Computed values

low-cristobalite SiO<sub>2</sub>(101) (single-silanol coverage: 4.9 nm⁻²), band of the bend of OH bonded to Si (mixed with the Si-O stretch of OH bonded to Si; motion of the slab's own bonds; the lower in wavenumber of 2 such; 2 modes per cell) at the reacting site after the step Hf-O-H* + HfCl4 → Hf-O-HfCl3* + HCl (earlier: HfCl4 binds at O-H and loses Cl as HCl, then H2O replaces the grafted group's Cl with OH, releasing HCl (three times)), 1.6 nm² cell | r2SCAN+rVV10 (remark: such values missed their lab check in r2SCAN+rVV10; the product may have lower forms) | harmonic freq. (intensity-weighted avg.) 865 1/cm | harmonic frequency with H replaced by D 650 1/cm